Simulation summary

compound	symmetry	method	result
inverse Heusler Fe2NiSi	-	r²SCAN	nearest-neighbour spacing d(Fe–Fe) 2.44 Å; Fe–Ni nearest-neighbor distance 2.44 Å; Fe–Si nearest-neighbor distance 2.44 Å
SbNS2Cl8	P21/c	r2SCAN+rVV10	N–S nearest-neighbor distance 1.54 Å; S–Cl nearest-neighbor distance 2.00 Å; Sb–Cl nearest-neighbor distance 2.38 Å
NbW5Mo6 intermetallic	#71	r²SCAN	W–Mo nearest-neighbor distance 2.72 Å; Nb–Mo nearest-neighbor distance 2.75 Å
cerium nitride (Ce3N4)	#166	r²SCAN	Ce–N nearest-neighbor distance 2.24 Å
strontium calcium tin hydride (Sr2CaSnH2)	#63	r2SCAN+rVV10	Ca–H nearest-neighbor distance 2.26 Å; Sr–H nearest-neighbor distance 2.41 Å; Sr–Sn nearest-neighbor distance 3.46 Å
YbCu3Fe4O12	Im-3	r2SCAN+U	Cu–O nearest-neighbor distance 1.87 Å; Fe–O nearest-neighbor distance 1.99 Å; Yb–O nearest-neighbor distance 2.57 Å
Na2U2HfS6	C2/m	r²SCAN	Hf–S nearest-neighbor distance 2.57 Å; U–S nearest-neighbor distance 2.78 Å; Na–S nearest-neighbor distance 2.87 Å
NiZnBi intermetallic	#11	r²SCAN	Ni–Zn nearest-neighbor distance 2.49 Å; Ni–Bi nearest-neighbor distance 2.69 Å
Sc6Cu5Ga intermetallic	#65	r²SCAN	Sc–Cu nearest-neighbor distance 2.78 Å; Sc–Ga nearest-neighbor distance 2.85 Å
tantalum vanadium antimonide (TaV4Sb4)	#87	r²SCAN	V–Sb nearest-neighbor distance 2.71 Å; Ta–V nearest-neighbor distance 2.82 Å
TlSr2CaCu2O7	P4/mmm	r²SCAN	Cu–O nearest-neighbor distance 1.87 Å; Tl–O nearest-neighbor distance 2.08 Å; Ca–O nearest-neighbor distance 2.43 Å; Sr–O nearest-neighbor distance 2.54 Å
MgPdCuAg intermetallic	#216	r²SCAN	Mg–Ag nearest-neighbor distance 2.69 Å; Mg–Pd nearest-neighbor distance 2.69 Å; Pd–Cu nearest-neighbor distance 2.69 Å
RbCr5Se8	C2/m	r²SCAN	Cr–Se nearest-neighbor distance 2.49 Å; Rb–Se nearest-neighbor distance 3.54 Å
lead scandium indium chloride (PbScInCl6)	#149	r2SCAN+rVV10	Sc–Cl nearest-neighbor distance 2.50 Å; Pb–Cl nearest-neighbor distance 2.87 Å; In–Cl nearest-neighbor distance 3.13 Å
Y2CuGa3	Fmmm	r²SCAN	Cu–Ga nearest-neighbor distance 2.43 Å; Y–Ga nearest-neighbor distance 3.07 Å
WCo3 intermetallic	#59	r²SCAN	nearest-neighbour spacing d(Co–Co) 2.47 Å; W–Co nearest-neighbor distance 2.54 Å